DFT results

Q: What does DFT (r2SCAN) give for Sm3Co2Ge3 (space group Cmcm)?
A: The shear modulus is 56 GPa and the Young's modulus E is 138 GPa.

Q: What does DFT (r2SCAN) give for calcium silver selenide (CaAg2Se2) (space group P-3m1)?
A: The shear modulus is 24 GPa and the Young's modulus E is 63 GPa.

Task: estimate the DFT (r2SCAN) result for intermetallic TiMo7 (space group Im-3m).
Answer: shear modulus 110 GPa and Young's modulus E 289 GPa

Q: What does DFT (r2SCAN) give for Sr3CaSi4O12 (space group C2)?
A: The shear modulus is 36 GPa and the Young's modulus E is 96 GPa.

Q: What does DFT (r2SCAN) give for intermetallic Zr4Co2In5 (space group P2/m)?
A: The shear modulus is 61 GPa and the Young's modulus E is 151 GPa.

Task: estimate the DFT (r2SCAN) result for titanium rhenium boride (Ti2ReB2) (space group P4/mbm).
Answer: shear modulus 203.2 GPa and Young's modulus E 485 GPa

Q: What does r2SCAN+rVV10 give for GaSbTe (space group Pnma)?
A: The shear modulus is 10 GPa and the Young's modulus E is 25 GPa.

Q: What does r2SCAN+U give for LiFeSi4O10 (space group P2/c)?
A: The shear modulus is 36 GPa and the Young's modulus E is 85 GPa.

Task: estimate the DFT (r2SCAN) result for intermetallic Zr3Pd4Bi4 (space group P-43m).
Answer: shear modulus 38 GPa and Young's modulus E 100 GPa

Q: What does DFT (r2SCAN) give for BaMg2RhH8 (space group P-3m1)?
A: The shear modulus is 34 GPa and the Young's modulus E is 83 GPa.

Q: What does DFT (r2SCAN) give for intermetallic Fe3Pt4Ag (space group P4/mmm)?
A: The shear modulus is 68 GPa and the Young's modulus E is 184 GPa.

Task: estimate the r2SCAN+rVV10 result for NH3 (space group P213).
Answer: shear modulus 7 GPa and Young's modulus E 17 GPa

Q: What does DFT (r2SCAN) give for K2CaBr4 (space group Pbam)?
A: The shear modulus is 8 GPa and the Young's modulus E is 21 GPa.

Q: What does r2SCAN+U give for magnesium zinc manganese oxide (Mg14ZnMnO16) (space group P4/mmm)?
A: The shear modulus is 124 GPa and the Young's modulus E is 298 GPa.

Q: What does r2SCAN+rVV10 give for rubidium niobium arsenide (Rb7NbAs4) (space group Pmn21)?
A: The shear modulus is 6 GPa and the Young's modulus E is 17 GPa.

Q: What does DFT (r2SCAN) give for intermetallic CuAg5 (space group P4/mmm)?
A: The shear modulus is 29 GPa and the Young's modulus E is 81 GPa.